Computed values

Li2CdGeS3Te [Cm, #8] was studied in DFT-HSE06, where its average distance from the Li site to its 4 nearest neighbors equals 2.502 angstrom.